First-principles data

Formula  Symmetry  System  Functional  Surface energy σ [J m⁻²]
Co₂Pd₆Ni  Fmmm  (100) surface plane, 3.8 Å slab  r²SCAN  1.84